Computed values

[r2SCAN meta-GGA] In16NiO55Sn16 in P-43m: formation energy from the elements = -1.69 eV per atom
[HSE06 hybrid DFT] AcAs2Ga in Pnma: formation energy from the elements = -0.94 eV per atom
[r2SCAN meta-GGA] Zr6CuAu2 in P-62m: formation energy from the elements = -0.27 eV per atom
[r²SCAN+U] Ba3NiO4 in R-3: formation energy from the elements = -2.40 eV per atom
[r2SCAN meta-GGA] stannite Cu2GeHgS4: formation energy from the elements = -0.38 eV per atom
[r2SCAN meta-GGA] pyrochlore Er2O7Pt2: formation energy from the elements = -2.28 eV per atom
[r2SCAN meta-GGA] CInNb2 in Cmcm: formation energy from the elements = -0.41 eV per atom
[HSEsol] Cd2InMg6Se9 in P1: formation energy from the elements = -1.12 eV per atom
[r2SCAN meta-GGA] O6ReTa in P21: formation energy from the elements = -2.27 eV per atom
[r2SCAN meta-GGA] Ga2S3 in I41/amd: formation energy from the elements = -0.70 eV per atom [experiment: Ga2S3 (Cc): formation enthalpy = -516.3 kJ/mol (298 K)]
[HSEsol] Be4LiMg3NaSc2Se14Zn3 in Pm: formation energy from the elements = -1.23 eV per atom
[r²SCAN+U+rVV10] B2Cu2O5 in C2/m: formation energy from the elements = -1.77 eV per atom